Computed values

Task: estimate the rev-vdW-DF2 result for atomic H adsorbed on Al/Ni-terminated NiAl(110) precovered with 3.0 (EtCp) per nm² (in-plane cell area 1.64 nm²).
Answer: net Bader charge of the adsorbate -0.42 e, adsorption-induced work function change 0.00 eV and highest harmonic wavenumber of the adsorbate 1137 1/cm

Q: What does rev-vdW-DF2 give for RuCl4 adsorbed on Ru(0001) precovered with 5.9 CH3 per nm² (1.02 nm² cell)?
A: The net Bader charge of the adsorbate is -0.99 e, the adsorption-induced work function change is 1.61 eV and the highest harmonic wavenumber of the adsorbate is 376 1/cm.

Task: estimate the r2SCAN+rVV10 result for NO adsorbed on a free monolayer of WS2 (coverage 0.72 per nm², intact).
Answer: net Bader charge of the adsorbate -0.01 e, vacuum-level change caused by the adsorbate -0.02 eV and absolute Hirshfeld spin moment of the adsorbate 0.98 μ_B

Q: What does rev-vdW-DF2 give for Ir(acac)3 adsorbed on Ir(211) precovered with 5.5 CO per nm² (1.82 nm² cell, acac: acetylacetonate)?
A: The net Bader charge of the adsorbate is 0.33 e, the adsorption-induced work function change is -1.72 eV and the highest harmonic wavenumber of the adsorbate is 3116 1/cm.

Task: estimate the r2SCAN+rVV10 result for BF3(ads) on clean Ti(0001) (molecular adsorbate, areal density 0.84 nm⁻²) (remark: the slab's magnetism is unchecked; the slab's magnetism is probably much exaggerated; at best metastable, as a reacted form is lower in r2SCAN+rVV10; some Bader basins are ill defined).
Answer: net Bader charge of the adsorbate -1.24 e

Task: estimate the r2SCAN+rVV10 result for NO(ads) on clean Cu(100) (molecular adsorbate, areal density 0.99 nm⁻²).
Answer: net Bader charge of the adsorbate -0.72 e, work function change upon adsorption 0.27 eV and absolute Hirshfeld spin moment of the adsorbate 0.00 μ_B

Task: estimate the r2SCAN+rVV10 result for acetylacetone (enol) adsorbed on Pt(111), with a quarter layer of O in fcc hollows (2×2) (coverage 0.94 per nm², intact) (remark: a bond of the surface opens).
Answer: net Bader charge of the adsorbate 0.58 e and work function change upon adsorption -0.78 eV

Q: What does r2SCAN+rVV10 give for AlMe2(OiPr) adsorbed on GaN(0001), with NH2 on three in four of the top Ga atoms and NH3 on the rest (coverage 0.95 per nm², intact) (remark: the slab has an unscreened polarization field)?
A: The net Bader charge of the adsorbate is 0.02 e and the vacuum-level change caused by the adsorbate is 0.60 eV.